With rev-vdW-DF2, we obtain for Al(hfac)(CH3)2 adsorbed on Al-terminated θ-CuAl2(001) (hfac: hexafluoroacetylacetonate) an internal C-F bond length of the adsorbate of 1.36 angstrom.

Calculations on the reaction O-H* + Hf(MeCp)2Me2 → O-Hf(MeCp)2Me* + CH4 (Hf(MeCp)2Me2 = dimethylbis(methylcyclopentadienyl)hafnium) at a full inhibitor layer of acetic acid (bound by AcOH + OH* → C2H3O2* + H2O; 3.4 per nm²) on amorphous SiO2 with 4.1 OH/nm² (lateral cell area: 1.45 nm²) with optB88-vdW//r²SCAN+rVV10 (remark: not checked against measurements; a spectator ligand has slipped on or left its metal; one patch of a glass that a learned potential made; the slab has a lower form) yield an energy of the adsorbed products relative to the separated reactants of -0.17 eV.

Calculations on BuPO3H2 adsorbed on amorphous Al2O3 with 7.2 OH per nm² (coverage 0.45 per nm², intact) with r²SCAN+rVV10 (remark: one small patch, and a learned potential made the glass; the surface is metastable, as it has a lower form) yield a min. d(O–Al), adsorbate O to surface Al of 1.85 angstrom, a d_min(H···O) of O-H···O hydrogen bonds, adsorbate H to acceptor of 1.42 angstrom, a maximum change in O–H bond length upon adsorption of 0.115 angstrom and a maximum change in P–O bond length upon adsorption of -0.067 angstrom.

Calculations on the etch reaction Ru(s) + 2 Hacac(g) → Ru(acac)2(g) + H2(g) of bulk Ru in P63/mmc with rev-vdW-DF2//r²SCAN+rVV10 (remark: only r2SCAN+rVV10 has a lab check's verdict) yield a net reaction energy per atom removed of 2.58 eV.

With r²SCAN ΔSCF, we obtain for an O atom (neighbours Ga at 1.86 Å (which has 4 O), Zn at 2.00 Å (3 O), Zn at 2.06 Å (4 O), In at 2.32 Å (6 O)) in amorphous InGaZnO4 of low density (4.75 g/cm³) (defect-free, quenched sample 8) (remark: not checked against measurements; a learned potential made the glass) an O 1s binding energy relative to the average for oxygen in the defect-free film of -0.14 eV.

With rev-vdW-DF2, we obtain for Ru substituting for one Al atom at a depth of 5.5 Å in Al-terminated γ-TiAl(110) (Miller indices in the 4-atom cell setting) (remark: this method missed its lab check on pure metals) a substitution energy E_sub (Ru on the Al site, elemental solid reference states) of -0.18 eV.

Calculations on Al on Hf's site in HfZrO4 in Pc (polar orthorhombic phase, Hf and Zr in alternate (001) planes, charge -1) with r2SCAN yield an O Bader charge (mean of 2 atoms, 1.9 Å from defect centre) of -1.42 e, an O Bader charge (mean of 3 atoms, 2.0 Å from defect centre) of -1.41 e, a net atomic charge from Bader analysis for one O atom 2.1 Å from the center of the defect of -1.38 e, a net atomic charge from Bader analysis for one O atom 2.8 Å from the center of the defect of -1.28 e, a net atomic charge from Bader analysis for one Zr atom 3.2 Å from the center of the defect of 2.66 e and a net atomic charge from Bader analysis for one O atom 3.3 Å from the center of the defect of -1.31 e.

Calculations on one impact of a neutral 25 eV Ar atom on bare Mo(110) surface (incident along the normal, on a line that passes 1.56 Å from Mo at the top and 1.68 Å from Mo at the top, slab at 0 K) with r²SCAN molecular dynamics (remark: one trajectory, not a mean) yield a maximum depth reached by the incident Ar (zero at the highest slab atom, positive into the slab) of 0.00 angstrom, a minimum over time of the distance from the projectile to the nearest Mo atom of 1.80 angstrom and a maximum recoil energy of any Mo target atom of 5.07 eV.